First-principles data

[HSE06, as a correction to r²SCAN+rVV10] (010) wolframite-type scandium orthoniobate surface in P2/c, No. 13: HSE06 ionisation potential (IP) = 8.09 eV, HSE06 electron affinity of the most stable surface = 2.96 eV
[HSE06, as a correction to r²SCAN+rVV10] (100) monoclinic ZnTi2O10As2 surface in P2_1/c, No. 14, against: Si (remark: about 0.4 eV less on a face of like energy): HSE06 ionisation potential (IP) = 9.11 eV, EA (HSE06) = 4.18 eV
[HSE06, as a correction to r²SCAN+rVV10] monoclinic ScVO4 (scandium orthovanadate) in C2/m, No. 12, (110)-oriented surface: HSE06 ionisation potential (IP) = 7.78 eV, HSE06 electron affinity of the most stable surface = 3.38 eV
[HSE06, as a correction to r²SCAN] (110) orthorhombic Zr2CaO5 surface in Cmcm, No. 63, against: GaAs: HSE06 ionisation potential (IP) = 6.95 eV, EA (HSE06) = 0.97 eV
[HSE06, as a correction to r²SCAN+rVV10] (0001) rhombohedral AlGa2S4 surface in R-3m, No. 166: HSE06 ionisation potential (IP) = 8.00 eV, EA (HSE06) = 5.55 eV
[HSE06, as a correction to r²SCAN+rVV10] Hg2(HF)(OH)2F2 in P21, (001) surface: HSE06 ionisation potential (IP) = 9.05 eV, HSE06 electron affinity of the most stable surface = 6.03 eV
[HSE06, as a correction to r²SCAN+U+rVV10] triclinic NiMoO4 (nickel(II) molybdate) in P-1, No. 2, (001)-oriented surface (remark: about 1.1 eV more on a face of like energy): HSE06 ionisation potential (IP) = 7.33 eV, HSE06 electron affinity of the most stable surface = 3.68 eV
[HSE06, with the vacuum from r²SCAN+rVV10] (110) chalcopyrite cadmium germanium diarsenide surface, against: TiO2: HSE06 ionisation potential (IP) = 5.10 eV, EA (HSE06) = 4.58 eV
[HSE06, as a correction to r²SCAN+rVV10] (010) orthorhombic GaBeAsTe surface in Pmn2_1, No. 31, against: water: HSE06 ionisation potential (IP) = 5.37 eV, EA (HSE06) = 3.15 eV
[HSE06, as a correction to r²SCAN+rVV10] (100) orthorhombic RbCsS surface in Pnma, No. 62: HSE06 ionisation potential (IP) = 2.97 eV, HSE06 electron affinity of the most stable surface = -0.31 eV
[HSE06, as a correction to r²SCAN+rVV10] CsGeBr3 in P212121, (101) surface: HSE06 ionisation potential (IP) = 6.05 eV, EA (HSE06) = 2.35 eV
[HSE06, as a correction to r²SCAN+rVV10] (001) tetragonal ScCuBa2O3Te surface in P4/nmm, No. 129: HSE06 ionisation potential (IP) = 2.47 eV, HSE06 electron affinity of the most stable surface = 0.33 eV
[HSE06, as a correction to r²SCAN+rVV10] (0001) trigonal ReBi3SrNa2O13 surface in P-3, No. 147: HSE06 ionisation potential (IP) = 9.70 eV, HSE06 electron affinity of the most stable surface = 7.01 eV
[HSE06, as a correction to r²SCAN] (0001) trigonal PdHg2Ag2F18 surface in P-3, No. 147: HSE06 ionisation potential (IP) = 11.58 eV, EA (HSE06) = 8.80 eV
[HSE06, as a correction to r²SCAN+rVV10] (0001) rhombohedral ordered Ga0.5Al0.5Ge0.75Si0.25Se surface in R3m, No. 160, against: TiO2: HSE06 ionisation potential (IP) = 5.21 eV, EA (HSE06) = 3.87 eV
[HSE06, as a correction to r²SCAN+rVV10] (001) orthorhombic TiCu2BaS4 surface in P222_1, No. 17: HSE06 ionisation potential (IP) = 3.19 eV, HSE06 electron affinity of the most stable surface = 0.99 eV
[HSE06, as a correction to r²SCAN+rVV10] orthorhombic BiF5 (bismuth(V) fluoride) in Cmc2_1, No. 36, (010)-oriented surface (remark: the crystal distorts in a learned potential): HSE06 ionisation potential (IP) = 11.78 eV, HSE06 electron affinity of the most stable surface = 8.68 eV
[HSE06, with the vacuum from r²SCAN+rVV10] NbO2F in P3121, (10-11) surface: HSE06 ionisation potential (IP) = 9.89 eV, HSE06 electron affinity of the most stable surface = 5.88 eV
[HSE06, as a correction to r²SCAN+rVV10] (001) triclinic Li3As4O12 surface in P-1, No. 2: HSE06 ionisation potential (IP) = 10.51 eV, HSE06 electron affinity of the most stable surface = 6.01 eV
[HSE06, as a correction to r²SCAN+rVV10] CsMo6O16F5 in C2, (001) surface: HSE06 ionisation potential (IP) = 10.04 eV, HSE06 electron affinity of the most stable surface = 6.19 eV
[HSE06, as a correction to r²SCAN+rVV10] (100) triclinic Cd4Mg3CaGe8N16 surface in P1, No. 1, against: water (remark: from the mean of two faces 0.7 eV apart): HSE06 ionisation potential (IP) = 6.06 eV, EA (HSE06) = 3.01 eV
[HSE06, as a correction to r²SCAN+rVV10] TiSi7C8 in F-43m, (110) surface (remark: from the mean of two faces 0.9 eV apart): HSE06 ionisation potential (IP) = 6.42 eV, EA (HSE06) = 3.68 eV
[HSE06, as a correction to r²SCAN+rVV10] MgCd2ZnGe4N8 in P-4, (110) surface (remark: from the mean of two faces 0.4 eV apart): HSE06 ionisation potential (IP) = 6.54 eV, EA (HSE06) = 3.62 eV
[HSE06, as a correction to r²SCAN+rVV10] (10-10) hexagonal Hg3B2F12 surface in P6_3, No. 173: HSE06 ionisation potential (IP) = 9.52 eV, HSE06 electron affinity of the most stable surface = 5.78 eV
[HSE06, as a correction to r²SCAN+rVV10] (001) tetragonal CuYCs2P2 surface in P-4m2, No. 115: HSE06 ionisation potential (IP) = 1.41 eV, HSE06 electron affinity of the most stable surface = -0.48 eV
[HSE06, as a correction to r²SCAN] (-112) triclinic HfY2O5 surface in P-1, No. 2, against: GaAs: HSE06 ionisation potential (IP) = 7.04 eV, EA (HSE06) = 1.34 eV
[HSE06, as a correction to r²SCAN] LuBi2ScO8 in C2/c, (22-1) surface: HSE06 ionisation potential (IP) = 8.42 eV, EA (HSE06) = 6.08 eV
[HSE06, as a correction to r²SCAN+rVV10] (010) orthorhombic ordered Cs1.5K0.5WS4 surface in Pbcn, No. 60, against: water: HSE06 ionisation potential (IP) = 5.39 eV, EA (HSE06) = 2.48 eV
[HSE06, as a correction to r²SCAN+rVV10] (001) monoclinic Cd5ZnOHS5Cl surface in P2_1/m, No. 11: HSE06 ionisation potential (IP) = 7.63 eV, HSE06 electron affinity of the most stable surface = 5.12 eV
[HSE06, as a correction to r²SCAN+rVV10] berlinite (aluminium orthophosphate) in P3_121, No. 152, (01-12)-oriented surface: HSE06 ionisation potential (IP) = 9.13 eV, EA (HSE06) = 1.30 eV
[HSE06, as a correction to r²SCAN] (0001) rhombohedral Na2Th8C5N18 surface in R-3m, No. 166: HSE06 ionisation potential (IP) = 2.29 eV, EA (HSE06) = -0.59 eV
[HSE06, as a correction to r²SCAN] (010) orthorhombic MgCs2O2 surface in Ibam, No. 72: HSE06 ionisation potential (IP) = 2.42 eV, EA (HSE06) = -0.86 eV